Calculated properties

At the the study of a defect (r2SCAN+rVV10, against HSE06's band edges) level, interstitial Ga (Ga_i) in Ag2 Cu1 P1 Te4 in #82 shows a formation energy of the defect with the Fermi level at mid-gap, under growth conditions that favour it of 1.92 eV and an energy to form the interstitial from its elemental reservoir at a mid-gap Fermi level of 0.76 eV.
According to the study of a defect (r2SCAN, against HSE06's band edges, with one trapped carrier's self-interaction removed), Hf replacing vanadium (Hf_V) in Ca7 N9 V3 in #11 has a formation energy of the defect with the Fermi level at mid-gap, under growth conditions that favour it of -0.29 eV.
According to the study of a defect (r2SCAN, against HSE06's band edges), interstitial O (O_i) in Ba2 N8 Si5 in #31 has a formation energy of the defect with the Fermi level at mid-gap, under growth conditions that favour it of 4.52 eV and an energy to form the interstitial from its elemental reservoir at a mid-gap Fermi level of 0.18 eV.
According to the study of a defect (r2SCAN+rVV10, against HSE06's band edges, with one trapped carrier's self-interaction removed), Sb replacing Sr (SbSr) in Bi2 O1 Sr4 in #107 has a formation energy of the defect with the Fermi level at mid-gap, under growth conditions that favour it of 1.81 eV and a defect formation energy at mid-gap on the lowest-energy site under the most favorable growth conditions of 1.80 eV.
At the the study of a defect (r2SCAN, against HSE06's band edges) level, interstitial N (N_i) in silver indium sulfide (AgInS2) in #33 shows a formation energy of the defect with the Fermi level at mid-gap, under growth conditions that favour it of 3.51 eV and an energy to form the interstitial from its elemental reservoir at a mid-gap Fermi level of 2.48 eV.
According to the study of a defect (r2SCAN, against HSE06's band edges), Ga on Sn's site in Sn5W8O22 in P63/m has a formation energy of the defect with the Fermi level at mid-gap, under growth conditions that favour it of 1.40 eV.
According to the study of a defect (r2SCAN, against HSE06's band edges), Mg replacing Zr (MgZr) in m-zirconia has a formation energy of the defect with the Fermi level at mid-gap, under growth conditions that favour it of 0.51 eV.
At the the study of a defect (r2SCAN+rVV10, against HSE06's band edges, with one trapped carrier's self-interaction removed) level, Sn replacing Si (SnSi) in Ba3 S5 Si1 in #62 shows a formation energy of the defect with the Fermi level at mid-gap, under growth conditions that favour it of 0.41 eV.
According to the study of a defect (r2SCAN, against HSE06's band edges), interstitial Ag (Ag_i) in Nd1 S6 Tm3 in #11 has a formation energy of the defect with the Fermi level at mid-gap, under growth conditions that favour it of 0.40 eV and a silver interstitial defect formation energy relative to the pure element, with the Fermi level at midgap of 0.40 eV.
According to the study of a defect (r2SCAN+rVV10, against HSE06's band edges, with one trapped carrier's self-interaction removed), Ag replacing Zn (AgZn) in Cd4 Te5 Zn1 in #160 has a formation energy of the defect with the Fermi level at mid-gap, under growth conditions that favour it of -0.05 eV.